* Bi4SeTe5 (Cm), at a pressure of 4 GPa: r2SCAN+rVV10 calculated bandgap energy 0.00 eV